* Bi3SSb3Se2Te6 [Cm]: revPBE+D3(BJ) (remark: doubtful: it includes the strain energy of another functional's geometry) formation energy referenced to the R3m phases of BiSbSeTe2 and BiSbSTe2 2.797 meV per atom